Calculated properties

DFT (r2SCAN) run on tetragonal Pd8Pu(301) slab in I4/mmm finished: surface energy per unit area = 1.43 J/m²
DFT (r2SCAN) run on cubic BiLa3O6(100) slab in I213 finished: surface energy per unit area = 1.22 J/m²